DFT results

crystal & space group & method & remark & ΔE_mix vs. R3c MgSiO3 and R3c MgTiO3 [meV/atom] \\
\hline
Mg2TiSiO6 & R3 & DFT-r2SCAN & doubtful: it includes the strain energy of another functional's geometry & -3.427 \\